We ran DFT (r2SCAN) on CuPt-ordered Ga0.5Al0.5As and found that its r2SCAN phonon thermal conductivity κ_ph in the direction of best heat conduction at 300 K is 46.22 W/m-K.
We ran DFT (r2SCAN) on yttrium scandate (space group No. 62) and found that its r2SCAN phonon thermal conductivity κ_ph in the direction of best heat conduction at 300 K is 3.80 W/m-K.
We ran DFT (r2SCAN) on AgCuZnSiTe4 (space group No. 82) (temperature: 300) and found that its r2SCAN phonon thermal conductivity κ_ph in the direction of best heat conduction at 300 K is 3.28 W/m-K, its direction-averaged phonon thermal conductivity of the isotopically pure crystal at 300 K from the Boltzmann transport equation with r2SCAN is 3.22 W/m-K, its 4-phonon to total scattering rate ratio for heat-carrying modes (phonon BTE, r2SCAN, 300 K) is 18.1 %, its thermal-conductivity-weighted median phonon mean free path at 300 K from r2SCAN BTE calculations is 98.8 nm, its lattice thermal conductivity along the a axis at 300 K from the Boltzmann transport equation with r2SCAN is 3.28 W/m-K and its lattice contribution to the thermal conductivity along b at 300 K (Boltzmann transport, r2SCAN meta-GGA) is 3.28 W/m-K.
When ordered Ga1.5Al0.5O3 (space group No. 2) is calculated with DFT (r2SCAN), the r2SCAN phonon thermal conductivity κ_ph in the direction of best heat conduction at 300 K is 17.49 W/m-K.
When double perovskite calcium orthotellurate is calculated with DFT (r2SCAN), the r2SCAN phonon thermal conductivity κ_ph in the direction of best heat conduction at 300 K is 3.44 W/m-K.
When defect chalcopyrite cadmium gallium telluride (space group No. 82) is calculated with DFT (r2SCAN), the r2SCAN phonon thermal conductivity κ_ph in the direction of best heat conduction at 300 K is 4.01 W/m-K.
We ran DFT (r2SCAN) on BaGeO3 (space group P212121) and found that its r2SCAN phonon thermal conductivity κ_ph in the direction of best heat conduction at 300 K is 1.96 W/m-K.
When magnesium metasilicate post-perovskite is calculated with DFT (r2SCAN), the r2SCAN phonon thermal conductivity κ_ph in the direction of best heat conduction at 300 K is 25.45 W/m-K.